Calculated properties

We ran DFT-r2SCAN on Na2ZnS2 (space group Ibam) and found that its single-crystal elastic constant C44 is 15.7 GPa, its single-crystal elastic constant C55 is 19.3 GPa and its single-crystal elastic constant C66 is 17.8 GPa. When Mg$_{4}$TiTa$_{3}$N$_{8}$ (space group #166) is calculated with DFT-r2SCAN, the single-crystal elastic constant C11 is 504 GPa, the single-crystal elastic constant C12 is 114 GPa, the single-crystal elastic constant C13 is 95.4 GPa, the single-crystal elastic constant C33 is 448 GPa, the single-crystal elastic constant C44 is 134 GPa and the single-crystal elastic constant C14 is 3.8 GPa. When BaBiSb (space group #11) is calculated with r2SCAN+rVV10, the single-crystal elastic constant C11 is 57.2 GPa, the single-crystal elastic constant C12 is 28.8 GPa, the single-crystal elastic constant C13 is 25.7 GPa, the single-crystal elastic constant C22 is 62.0 GPa, the single-crystal elastic constant C23 is 17.9 GPa and the single-crystal elastic constant C33 is 38.7 GPa. We ran r2SCAN+rVV10 on C24H34N2O2Si2 (space group P-1) and found that its single-crystal elastic constant C24 is 0.7 GPa, its single-crystal elastic constant C25 is 2.2 GPa, its single-crystal elastic constant C26 is 3.7 GPa, its single-crystal elastic constant C34 is 1.2 GPa, its single-crystal elastic constant C35 is 1.7 GPa and its single-crystal elastic constant C36 is -0.3 GPa. When Mn$_{3}$Ir (space group #63) is calculated with DFT-r2SCAN, the single-crystal elastic constant C11 is 251 GPa, the single-crystal elastic constant C12 is 103 GPa, the single-crystal elastic constant C13 is 58.6 GPa, the single-crystal elastic constant C22 is 250 GPa, the single-crystal elastic constant C23 is 59.2 GPa and the single-crystal elastic constant C33 is 301 GPa. We ran DFT-r2SCAN on TaMo$_{8}$ (space group #139) and found that its single-crystal elastic constant C11 is 480 GPa, its single-crystal elastic constant C12 is 160 GPa, its single-crystal elastic constant C13 is 158 GPa, its single-crystal elastic constant C33 is 481 GPa, its single-crystal elastic constant C44 is 103 GPa and its single-crystal elastic constant C66 is 107 GPa. When Tl$_{2}$Fe(SO$_{4}$)$_{2}$·6H$_{2}$O Tutton salt is calculated with r2SCAN+U, the single-crystal elastic constant C11 is 37.7 GPa, the single-crystal elastic constant C12 is 22.9 GPa, the single-crystal elastic constant C13 is 22.7 GPa, the single-crystal elastic constant C22 is 46.1 GPa, the single-crystal elastic constant C23 is 17.3 GPa and the single-crystal elastic constant C33 is 41.0 GPa. When Ge$_{2}$Sb$_{2}$S$_{5}$ (space group #164) is calculated with r2SCAN+rVV10, the single-crystal elastic constant C11 is 80.6 GPa, the single-crystal elastic constant C12 is 27.5 GPa, the single-crystal elastic constant C13 is 16.4 GPa, the single-crystal elastic constant C33 is 26.8 GPa, the single-crystal elastic constant C44 is 20.2 GPa and the single-crystal elastic constant C14 is -10.8 GPa. When C$_{6}$H$_{3}$Cl$_{2}$OTl (space group #14) is calculated with r2SCAN+rVV10, the single-crystal elastic constant C11 is 17.6 GPa, the single-crystal elastic constant C12 is 8.9 GPa, the single-crystal elastic constant C13 is 10.2 GPa, the single-crystal elastic constant C22 is 31.7 GPa, the single-crystal elastic constant C23 is 13.5 GPa and the single-crystal elastic constant C33 is 16.4 GPa. When Ni3Cu (space group Imm2) is calculated with DFT-r2SCAN, the single-crystal elastic constant C44 is 54.5 GPa, the single-crystal elastic constant C55 is 81.0 GPa and the single-crystal elastic constant C66 is 66.9 GPa. When VMnPd$_{6}$ (space group #123) is calculated with DFT-r2SCAN, the single-crystal elastic constant C11 is 217 GPa, the single-crystal elastic constant C12 is 146 GPa, the single-crystal elastic constant C13 is 146 GPa, the single-crystal elastic constant C33 is 215 GPa, the single-crystal elastic constant C44 is 101 GPa and the single-crystal elastic constant C66 is 104 GPa. When Sm-type elemental terbium is calculated with DFT-r2SCAN, the single-crystal elastic constant C11 is 78.3 GPa, the single-crystal elastic constant C12 is 24.2 GPa, the single-crystal elastic constant C13 is 16.3 GPa, the single-crystal elastic constant C33 is 84.0 GPa, the single-crystal elastic constant C44 is 23.6 GPa and the single-crystal elastic constant C14 is 4.6 GPa. When VPd4Ag (space group Pmmm) is calculated with DFT-r2SCAN, the single-crystal elastic constant C44 is 92.3 GPa, the single-crystal elastic constant C55 is 34.3 GPa and the single-crystal elastic constant C66 is 89.2 GPa. We ran DFT-r2SCAN on PdInGa2 (space group Cmcm) and found that its single-crystal elastic constant C11 is 110 GPa, its single-crystal elastic constant C12 is 78.8 GPa, its single-crystal elastic constant C13 is 77.6 GPa, its single-crystal elastic constant C22 is 198 GPa, its single-crystal elastic constant C23 is 42.2 GPa and its single-crystal elastic constant C33 is 133 GPa. We ran DFT-r2SCAN on Sc$_{3}$FeGe$_{3}$ (space group #12) and found that its single-crystal elastic constant C11 is 186 GPa, its single-crystal elastic constant C12 is 59.8 GPa, its single-crystal elastic constant C13 is 40.9 GPa, its single-crystal elastic constant C22 is 179 GPa, its single-crystal elastic constant C23 is 68.2 GPa and its single-crystal elastic constant C33 is 194 GPa. When Rh$_{4}$Zn$_{3}$Ge (space group #123) is calculated with DFT-r2SCAN, the single-crystal elastic constant C11 is 339 GPa, the single-crystal elastic constant C12 is 125 GPa, the single-crystal elastic constant C13 is 155 GPa, the single-crystal elastic constant C33 is 299 GPa, the single-crystal elastic constant C44 is 103 GPa and the single-crystal elastic constant C66 is 73.2 GPa. When HfCoZn$_{3}$ (space group #11) is calculated with DFT-r2SCAN, the single-crystal elastic constant C11 is 201 GPa, the single-crystal elastic constant C12 is 71.2 GPa, the single-crystal elastic constant C13 is 84.0 GPa, the single-crystal elastic constant C22 is 228 GPa, the single-crystal elastic constant C23 is 67.3 GPa and the single-crystal elastic constant C33 is 212 GPa. When La$_{8}$NSe$_{4}$S$_{3}$ (space group #166) is calculated with r2SCAN+rVV10, the single-crystal elastic constant C11 is 138 GPa, the single-crystal elastic constant C12 is 45.0 GPa, the single-crystal elastic constant C13 is 63.4 GPa, the single-crystal elastic constant C33 is 122 GPa, the single-crystal elastic constant C44 is 64.4 GPa and the single-crystal elastic constant C14 is -27.1 GPa. We ran DFT-r2SCAN on CrMnRu$_{2}$ (space group #38) and found that its single-crystal elastic constant C44 is 57.3 GPa, its single-crystal elastic constant C55 is 125 GPa and its single-crystal elastic constant C66 is 118 GPa. When Co2RhSe4 (space group P-1) is calculated with DFT-r2SCAN, the single-crystal elastic constant C45 is 0.7 GPa, the single-crystal elastic constant C46 is 6.8 GPa and the single-crystal elastic constant C56 is 0.9 GPa. When Sr2CaSi6 (space group P6/mmm) is calculated with DFT-r2SCAN (remark: elastically unstable), the single-crystal elastic constant C11 is 61.3 GPa, the single-crystal elastic constant C12 is 85.4 GPa, the single-crystal elastic constant C13 is 34.2 GPa, the single-crystal elastic constant C33 is 90.3 GPa and the single-crystal elastic constant C44 is 42.7 GPa. When YSc$_{2}$Al (space group #71) is calculated with DFT-r2SCAN, the single-crystal elastic constant C11 is 99.3 GPa, the single-crystal elastic constant C12 is 51.5 GPa, the single-crystal elastic constant C13 is 36.4 GPa, the single-crystal elastic constant C22 is 116 GPa, the single-crystal elastic constant C23 is 15.1 GPa and the single-crystal elastic constant C33 is 125 GPa. When H2SeO4 (space group P212121) is calculated with r2SCAN+rVV10, the single-crystal elastic constant C44 is 14.7 GPa, the single-crystal elastic constant C55 is 14.3 GPa and the single-crystal elastic constant C66 is 14.7 GPa. We ran r2SCAN+rVV10 on germanium diarsenide (GeAs$_{2}$) (space group #55) and found that its single-crystal elastic constant C11 is 28.1 GPa, its single-crystal elastic constant C12 is 14.3 GPa, its single-crystal elastic constant C13 is 19.7 GPa, its single-crystal elastic constant C22 is 34.9 GPa, its single-crystal elastic constant C23 is 16.9 GPa and its single-crystal elastic constant C33 is 127 GPa.